DFT results

formula & space group & system & functional & remark & result \\
\hline
amorphous In-Ga-Zn oxide (In:Ga:Zn = 10:1:1) & - & O atom (bonded to 4 In; 3.26 Å from the defect) at an O vacancy (charge 0; the missing O was bonded to 4 In; nearest metals In at 1.9 Å, In at 2.1 Å, In at 2.3 Å, In at 2.3 Å and In at 3.4 Å) & DFT (r2SCAN) & not checked against measurements; a learned potential made the glass; with the core hole its sign may differ & O 1s BE shift (initial state only) vs. mean O BE of the defect-free film 0.17 eV; initial-state O 1s core-level shift (CLS) from the same atom's binding energy in the pristine structure -0.10 eV \\
substitutional In on the Sn site in a freestanding puckered SnSe monolayer & - & - & r2SCAN+rVV10 & not checked against measurements & E_f (q = 0) vs. solid In and α-Sn 0.27 eV \\
amorphous InGaZnO₄ with 6.9 OH groups/nm² & - & surface O atom (bonded to Zn and Ga, and to Al of the adsorbate; 0.4 Å below the adsorbate-free surface's top heavy atom) beside intact adsorbed AlMe2(OiPr), 0.86 nm⁻² coverage & r2SCAN ΔSCF on r2SCAN+rVV10 geometries & its lab check passed, but had no case like this; one small patch, and a learned potential made the glass; the surface is metastable, as it has a lower form; a bond of the surface opens & oxygen 1s ionisation energy referred to the adsorbate-free surface's vacuum level after calibration against a single measured line 535.09 eV; binding energy offset of the oxygen 1s photoemission peak from the substrate's own peak 0.55 eV; O 1s core-level shift excluding final-state screening, relative to the same line of the substrate -0.17 eV; final-state component of the O 1s CLS (referenced to the substrate line) 0.72 eV \\
C₂H₂* dissociation to 2 CH* on the Si termination of CoSi₂(111) & - & - & r2SCAN+rVV10//rev-vdW-DF2 & the same calculation in rev-vdW-DF2 missed its lab check; the saddle has no imaginary mode on a rigid slab & activation energy from the adsorbed reactant 2.41 eV; energy of the activated complex relative to the reactant in the gas phase -0.42 eV \\
aqueous cleavage of the Si-O bond of Si(OH)2-O in the ring Si(OH)2O(Si(OH)2O) (a cluster model of strained SiO2) by water & - & pure water, 3 explicit water molecules added, via the associative pathway & PBE0-D3(BJ)/SMD//B3LYP-D4 & this method missed its lab check; in ωB97M-V/SMD it lies below a neighboring minimum, so is no barrier from that side & ΔG‡(TS2, H transfer) measured from the separated reactants at 25 °C 3.0 kJ mol⁻¹; relative Gibbs energy of TS3 (Si-O scission and H transfer, 25 °C, separated reactants = 0) 6.0 kJ mol⁻¹ \\
wurtzite ZnO & - & Ru(Zn), charge +3, spin 1/2, about Cs symmetry, nucleus: Zn with 3 O at 1.89 to 1.96 Å, 3.12 Å from the atom with the most spin & PBEsol on HSE06 geometries & - & C_Q(⁶⁷Zn) 53.1 MHz; integrated spin magnetization in the atom's Voronoi volume 0.013 electrons \\
gaseous SnCl3(OAc) & - & name: (acetato)trichlorotin & binary-encounter-Bethe (BEB) theory on Hartree-Fock orbitals with an ωB97M-V threshold & not checked against measurements & electron-impact ionisation rate coefficient for Maxwellian electrons at kT = 2 eV 2.1e-16 m³/s; electron-impact ionisation rate coefficient for Maxwellian electrons at kT = 3 eV 2.3e-15 m³/s; electron-impact ionisation rate coefficient for Maxwellian electrons at kT = 5 eV 1.9e-14 m³/s; electron-impact ionisation rate coefficient for Maxwellian electrons at kT = 10 eV 1.1e-13 m³/s \\
Al & Fm3̄m & (001)[100] shear loading, all other σ_ij = 0 & DFT (r2SCAN) & - & shear modulus G at small strain 48 GPa \\
α-quartz SiO2(10-10) with 7.6 vicinal silanols per nm² & - & reaction O-H* + SiMe3(NMe2) → O-SiMe3* + HNMe2 (first ligand exchange), 1.31 nm² cell & RPBE//r2SCAN+rVV10 & r2SCAN+rVV10 missed its lab check on barriers; a barrierless path may exist; a higher saddle may lie on the way; a lower path may exist; the saddle covers only a later part of the step & forward barrier from the beginning of the reaction path 1.29 eV; apparent barrier referenced to separated reactants 1.43 eV \\
MoOCl₃ adsorbed on the (110) facet of Mo₅Si₃ with Si as the terminating layer & - & - & rev-vdW-DF2 & a bond is so stretched that an adsorbate may be little more than its pieces & ΔZPE_ads 0.04 eV; total net Bader charge summed over the adsorbate atoms -1.81 e; work-function difference between the surface with and without the adsorbate, one adsorbate per 1.01 nm² 0.76 eV; highest harmonic wavenumber of the adsorbate 685 cm⁻¹ \\
H loss from cyclo[CH(SiH₂)CHCHCHCH]* to the surface, giving cyclo[CH(SiH)CHCHCHCH]* + H*, on Ni/Si-terminated NiSi(111) & - & - & r2SCAN+rVV10//rev-vdW-DF2 & the same calculation in rev-vdW-DF2 missed its lab check; the surface itself rearranges; a lower path, on which other bonds change too, may exist & activation energy from the adsorbed reactant 0.29 eV \\
amorphous TiO₂ with 4.1 OH/nm² & - & reaction O-[C5H13O2Si]* + HfCl4 → O-HfCl3* + [C5H13O2Si]Cl* at a full inhibitor layer of trimethoxy(propyl)silane (bound by Si(nPr)(OMe)3 + H* → SiC5H13O2* + CH4O; 2.0 per nm²), less one molecule per cell,, in-plane cell area 1.46 nm² & HSE06-D3(BJ)//r2SCAN+rVV10 & not checked against measurements; one patch of a glass that a learned potential made & transition-state energy referenced to the reactants at infinite separation -0.61 eV; E_TS − E_IS, with the adsorbed state as initial state (IS) 1.47 eV \\
Cl substituting for Al at the Σ5 (210)[001] symmetric tilt grain boundary in RuAl with the CsCl structure & - & optimal segregation site, A = 1.19 nm² per solute atom & DFT (r2SCAN) & - & minimum Cl-Ru distance from the solute 2.29 angstrom; minimum Cl-Al distance from the solute 2.76 angstrom; Bader charge on the Cl solute atom -0.62 e; V_Vor(Cl solute) 14.2 Å3 \\
an isolated pair of neutral Cl and Ru atoms & - & lowest electronic state found, the interaction energy over the bare nuclei's repulsion & scalar-relativistic r2SCAN & not checked against measurements & screening function Φ(R = 0.25 Å) 0.187; screening function Φ(R = 0.3 Å) 0.148; screening function Φ(R = 0.35 Å) 0.120; screening function Φ(R = 0.4 Å) 0.0960; screening function Φ(R = 0.45 Å) 0.0771; screening function Φ(R = 0.5 Å) 0.0629 \\
threefold-coordinated Ga atom with one dangling bond and three As neighbours, near the interface between HfO₂ and GaAs(110) & - & 1.0 Å into the GaAs from interface 1, the upper (110) face of GaAs against HfO2, total charge 0, reaction: Ga• + H2 → Ga-H + H & LC-ωPBE & one path at one site in one model; the H2 is bound to the site; the released atom ends up bonded, not free; an end point may not be fully relaxed; the products have a lower arrangement; not checked against measurements & FS energy referenced to the separated reactants, neutral dangling bond and gas-phase H₂ 0.67 eV \\
gaseous TaBr5⁺ & - & doublet, rearranged, cation of: tantalum pentabromide & ωB97X-D3(BJ) & - & Hirshfeld charge q(Ta) 0.51 e; Hirshfeld q_min(Br) 0.05 e; highest Hirshfeld charge on any Br atom 0.14 e; net Hirshfeld spin population at the Ta site 0.01; lowest spin population on an individual bromine atom from Hirshfeld analysis 0.00; highest Br Hirshfeld spin population 0.49 \\
polar orthorhombic (Pca21) HfO2 with Gd on 3.12% of the cation sites and F on 1.56% of the anion sites & - & stress-free, one quasi-random Hf31GdO63F cell & DFT (LDA) & not checked against measurements & a-axis length 5.192 angstrom; cell length b 4.990 angstrom; lattice constant c 5.013 angstrom \\
gas-phase dissociative electron attachment e⁻ + Ta(NMe2)2 → Ta(NMe2) + NMe2⁻ & - & - & B2GP-PLYP-D3(BJ)//ωB97X-D3(BJ) & not checked against measurements; spin-contaminated & thermochemical threshold E_th(0 K) 3.62 eV \\
an N dangling bond (backed by three Ga) near the interface of Si3N4 on the polar faces of GaN & - & 0.8 Å into the GaN from interface 2, the N face, (000-1), of GaN against Si3N4, total charge +1, reaction: N-H + H on an anion → bare N + H2 & HISS & one path at one site in one model; the end was held apart, and is no minimum; a lower spin state wasn't relaxed; not checked against measurements & E_FS relative to isolated DB⁰ + H₂(g) + h⁺ at the GaN VBM -0.57 eV \\
benzaldehyde adsorbed on bare Ru(0001) & - & associative (non-dissociative) adsorption at 0.99 nm⁻² & r2SCAN+rVV10 & this method missed its lab check & E_slab+ads − E_slab − E_ads,free -3.84 eV \\
substrate-free HfO₂ film with a thickness of 10 cation layers, cut parallel to the (011) plane of the polar Pca21 crystal & - & bulk polarization along c, pristine surfaces & r2SCAN+rVV10 & this method missed its lab check; it may have no barrier to the lower form; only metastable & interlayer relaxation between cation layers 1 and 2 relative to the bulk (numbered from the positive polar surface) -25.0 %; interlayer relaxation between cation layers 2 and 3 relative to the bulk (numbered from the positive polar surface) 15.4 %; interlayer relaxation between cation layers 3 and 4 relative to the bulk (numbered from the positive polar surface) -5.1 %; interlayer relaxation between cation layers 4 and 5 relative to the bulk (numbered from the positive polar surface) 4.5 %; interlayer relaxation between cation layers 5 and 6 relative to the bulk (numbered from the positive polar surface) -2.3 %; interlayer relaxation between cation layers 6 and 7 relative to the bulk (numbered from the positive polar surface) 4.7 % \\
gaseous [Bi(OMe)3]2 & - & - & PBE0-D3(BJ) & - & minimum Bi-O distance from the central atom to a ligand 2.054 angstrom; max. Bi-O bond length (central atom to ligand) 2.525 angstrom; IAO charge on the central Bi 1.49 e; QTAIM charge on the central Bi 1.87 e; M–M distance, where M is the central atom 3.883 angstrom \\
Sb substituting for one Si atom at a depth of 3.2 Å in Si-terminated Mo₃Si(110) & - & - & BEEF-vdW on rescaled rev-vdW-DF2 geometries & the same calculation in rev-vdW-DF2 missed its lab check on pure metals & substitutional impurity formation energy (μ_Sb set by gaseous SbH₃ minus 3/2 H₂, μ_Si by bulk solid Si) 0.52 eV \\
TiN & Fm3̄m & freestanding NW (wire axis ∥ [100], D = 0.48 nm), wire stoichiometry Ti₄N₄, 8 atoms in the 1D unit cell, temperature 300 K, axial current flow & DFT (r2SCAN) & not checked against measurements & G_ball 3.00 G₀; specific ballistic conductance G_b/A 1.30 ×10¹⁵ S/m²; ballistic conductance per area normalized to the bulk value 1.15; (σ/τ)/(σ/τ)_bulk at equal constant τ 0.999 \\